Si₂CGe in P3m1
functional: DFT (PBE)
DOS within ~0.4 eV of EF: 0.147 states/eV per atom

Nb₃CN₂ in P6̄m2, titanium-on-niobium substitution (next to 6 N), on 1 of 12 sublattice sites
functional: WC
DOS within ~0.4 eV of EF: 0.457 states/eV per atom